Simulation summary

Crystal	Space group	lab value	Theory	Remark	Result
SrLaHfIrO₆	Pc	-	r2SCAN meta-GGA	-	ρ 8.81 g/cm^3; energy above the convex hull of competing phases 56 meV/atom; cohesive energy 6.55 eV per atom
Na₂CuAs	Cmcm	-	r2SCAN meta-GGA	-	modulus of rigidity (G) 21 GPa; modulus of elasticity in tension 53 GPa
cubic BN	-	shear modulus = 405 GPa (cubic (c-BN)), Young's modulus = 900 GPa (cubic, polycrystal, sintered)	r2SCAN meta-GGA	-	modulus of rigidity (G) 403 GPa; modulus of elasticity in tension 901 GPa
TiAl₂Ge(114) surface	I4/mmm	-	DFT-LDA	-	E_surf 1.51 J m⁻²
ZnInGeAs₃(112) surface	Cm	-	r2SCAN+rVV10	-	E_surf 0.78 J m⁻²
Co5Ga4Bi2	C2/m	-	r2SCAN meta-GGA	-	ρ 9.40 g/cm^3; energy above the convex hull of competing phases 103 meV/atom; cohesive energy 3.63 eV per atom; electronic density of states at the Fermi level N(E_F) 0.43 per eV per atom
Mn₃Nb₈O₁₆	Pmna	-	r2SCAN meta-GGA	-	V/N 12.1 Å³ per atom
Pt7IrO15F	Pm	-	B3LYP	-	net magnetic moment μ 0.00 Bohr magnetons per atom
Nd₂NiGeO₆	P2₁/c	-	r2SCAN meta-GGA	4f moments left out	maximum on-site magnetic moment 1.64 μB; saturation magnetization 0.00 T; E(lowest non-FM order) − E(FM) -9 meV per magnetic atom
Ca₂Fe₁₀O₁₇	P321	-	r2SCAN+U	-	computed bandgap energy 1.26 eV
Al₂O	P3̄m1	-	r2SCAN+rVV10	-	V/N 12.2 Å³ per atom
ordered In₀.₅Ga₀.₅F₂	Pnma	-	r2SCAN meta-GGA	-	V/N 14.4 Å³ per atom